At the PBEsol level, intergranular diffusion of P along the Σ5 (310)[001] symmetrical tilt boundary in fcc Rh (remark: the same calculation in r2SCAN missed its lab check) shows an E_seg relative to the most stable bulk Rh site (negative = bound) of -1.75 eV.